copper (Cu) (space group Fm-3m, no. 225), periodically ordered alloy containing 1 Ag_Cu per 16 Cu lattice sites, neutral Im-3m Cu15Ag cell, [110] uniaxial tensile loading, all other stresses relaxed to zero by r²SCAN => spacing of the Cu-Cu neighbours stretched most by the load at 0% strain in tension 2.508 angstrom, spacing of the Cu-Cu neighbours stretched most by the load at 1% strain in tension 2.537 angstrom, spacing of the Cu-Cu neighbours stretched most by the load at 2.5% strain in tension 2.582 angstrom, spacing of the Cu-Cu neighbours stretched most by the load at 5% strain in tension 2.659 angstrom, spacing of the Cu-Cu neighbours stretched most by the load at 6.2% strain in tension 2.702 angstrom, spacing of the Cu-Cu neighbours stretched most by the load at 7.5% strain in tension 2.743 angstrom